5-coordinate surface site on α-AlF3(01-12), ligand transfer F* + SiHCl(CH3)2 → H* + SiFCl(CH3)2, which hands H to a top Al atom (originally bonded to 5 F), 1.92 nm² slab cell by r²SCAN+rVV10 -> new H–Al bond length in the product 1.65 Å